First-principles data

| Crystal | Space group | System | experiment | Theory | Remark | Result |
|---|---|---|---|---|---|---|
| SnGa5Sb3Te(2-10) | P1 | - | - | r2SCAN+rVV10 | - | surface energy 0.68 J/m² |
| NiSb2 | Pnnm | (101) surface | - | RPBE | - | adsorption energy of CO by RPBE -0.52 eV |
| zinc-blende GaAs | F-43m | - | linear thermal expansion coefficient 5.7 10⁻⁶/K (293 to 473 K) | DFT-PBEsol | - | mean linear thermal expansion at 300 K in the full quasi-harmonic approximation by PBEsol 6.5 10⁻⁶/K; share of the positive part of the expansion at 300 K that modes with a negative Grüneisen parameter cancel, by PBEsol 14 % |
| NdScGe | I4/mmm | - | - | r2SCAN+rVV10 | - | shear modulus 49 GPa; Young's modulus 121 GPa |
| Pt4Ni5(110) | I4/mmm | - | - | DFT-r2SCAN | - | work function 5.32 eV |
| GdTe3 | Cmcm | - | - | r2SCAN+rVV10 | - | free path beyond which half of the heat is carried at 300 K by the Boltzmann equation in r2SCAN 13.0 nm; share of the heat-carrying phonons' scattering that is by four-phonon collisions at 300 K by the Boltzmann equation in r2SCAN 15.3 % |
| WCdSr2O6 | P21/c | - | - | DFT-HSE06 | - | calculated band gap 4.74 eV |
| Ag5Te3(312) | I4/mcm | - | - | r2SCAN+rVV10 | - | work function 5.01 eV |
| defect chalcopyrite Ga2HgSe4 | I-4 | - | - | a thermal average over PBEsol's bands (fitted to HSE06's) | - | electrons' conductivity mass on HSE06's bands 0.159 mₑ |
| Al2Si2O7 | P21/c | - | Al2Si2O7 (metakaolinite): formation enthalpy -3341 kJ/mol (298 K) | DFT-r2SCAN | - | formation energy -3.12 eV per atom |
| Mg2Zn3SeS4 | Cm | - | - | r2SCAN+rVV10 | - | calculated band gap 2.81 eV |
| GaFe3Si2 | P-3m1 | - | - | DFT-r2SCAN | - | bulk modulus 252 GPa |
| AlCa3Sb3 | Pnma | - | - | r2SCAN+rVV10 with independent particles and HSE06's gap, where absorption reaches 1 per μm | 0.74 eV above the gap | photon energy at which absorption reaches 1 per μm 1.51 eV |
| zinc-blende ZnPo | - | - | - | r2SCAN, without spin-orbit coupling, over all directions | - | electron effective mass 0.02 electron masses |
| stannite Cu2ZnGeS4 | I-42m | bands: hse06, direction: fastest, kelvin: 300, field: 100, length: 50, height: 0.67 | - | ensemble Monte Carlo (on r2SCAN's valleys corrected by HSE06, with an input set by hand) | with an input chosen by hand | maximum drift velocity of electrons 1.46 10⁷ cm/s; field at which electrons reach 90% of their maximum velocity 28 kV/cm; fall of the electrons' velocity between the field of its maximum and twice that field 20 %; drift velocity of electrons at 100 kV/cm 1.08 10⁷ cm/s; mean energy of electrons at 100 kV/cm 0.506 eV; mean velocity of electrons over their first 50 nm at 100 kV/cm 2.24 10⁷ cm/s |
| Pm5Ag3 | I4/mcm | - | - | DFT-r2SCAN | 4f moments left out; the magnetic order is undecided | magnetic moment 0.17 μB per atom |
| WMg3N4 | Pmn21 | temperature: 300, mass of: W, mass: 24.3 | - | Boltzmann equation in r2SCAN, with W's mass set to 24.3 | - | share of the lattice thermal conductivity that is tunnelling between modes at 300 K by the Boltzmann equation in r2SCAN, with one element's mass changed 0.73 %; share of the heat-carrying phonons' scattering that is by four-phonon collisions at 300 K by the Boltzmann equation in r2SCAN, with one element's mass changed 3.0 %; free path beyond which half of the heat is carried at 300 K by the Boltzmann equation in r2SCAN, with one element's mass changed 136.8 nm; lattice thermal conductivity along a at 300 K by the Boltzmann equation in r2SCAN, with one element's mass changed 44.37 W/(m K); lattice thermal conductivity along b at 300 K by the Boltzmann equation in r2SCAN, with one element's mass changed 40.05 W/(m K); lattice thermal conductivity along c at 300 K by the Boltzmann equation in r2SCAN, with one element's mass changed 47.23 W/(m K) |
| ZrCuSn | Pnma | - | - | DFT-r2SCAN | - | magnetic moment 0.00 μB per atom |
| ordered Zr0.75Ti0.25N | R-3m | - | - | DFT-r2SCAN | - | resistivity at 300 K of a square wire 8 nm wide in r2SCAN, with any correction for spin-orbit coupling 31.9 μΩ cm; Drude lifetime of the electrons at 300 K in r2SCAN, with any correction for spin-orbit coupling 4.6 fs; phonon-limited resistivity at 77 K by Ziman's formula in r2SCAN, with any correction for spin-orbit coupling 2.09 μΩ cm; plasma energy in r2SCAN, with any correction for spin-orbit coupling 7.03 eV; rise of the phonon-limited resistivity with temperature at 300 K in r2SCAN, with any correction for spin-orbit coupling 0.419 % per K; ratio of the highest to the lowest resistivity by direction in r2SCAN, with any correction for spin-orbit coupling 1.06 |
| CaCdO2 | P4/mmm | - | - | r2SCAN0 | - | static dielectric constant 14.8 |
| V | Im-3m | (211) surface | V (Im-3m): work function 4.12 eV (thermionic) | DFT-r2SCAN | - | work function 3.94 eV |
| AcN | P63mc | temperature: 300, grain: 2 | - | r2SCAN+rVV10 | - | lattice thermal conductivity along c at 300 K by the Boltzmann equation in r2SCAN 26.71 W/(m K) |
| Co3BiLi2O8 | P4332 | NSP calculation | - | r2SCAN+U | - | formation energy -1.45 eV per atom |
| NbS | P-6m2 | - | - | DFT-PBEsol | - | formation energy -1.09 eV per atom |
| Fe5CoGa2 | Pbam | - | - | DFT-r2SCAN | - | width of the hyperbolic range of photon energy 0.00 eV; chroma C* 4; lightness L* 83; redness a* 1; yellowness b* 4; least plasma energy over polarisations 3.98 eV |
| ordered Ga0.75Al0.25Se | P63mc | - | - | r2SCAN+rVV10 | - | lattice thermal conductivity in its best direction at 300 K by the Boltzmann equation in r2SCAN 25.54 W/(m K) |
| Ga8CoLi2 | P4/mmm | - | - | DFT-r2SCAN | - | bulk modulus 70 GPa |
| La2GeCl2 | R-3m | - | - | DFT-HSE06 | - | calculated least direct gap 0.89 eV |
| TaMgN2 | I41/amd | - | - | r2SCAN, from the optical spectrum | - | plasma energy of the free electrons 5.56 eV |
| Sc12Ni6Si | Im-3 | (100) surface | - | DFT-r2SCAN | - | work function 3.30 eV |
| ordered ZrSn0.25Si0.75 | P21/m | - | - | DFT-r2SCAN | - | shear modulus 78 GPa; Young's modulus 197 GPa |
| InCu4Gd | F-43m | - | - | DFT-r2SCAN | - | density 9.34 g/cm³; energy above competing phases -18 meV/atom; cohesive energy 3.94 eV/atom; states at Fermi level 0.02 per eV per atom |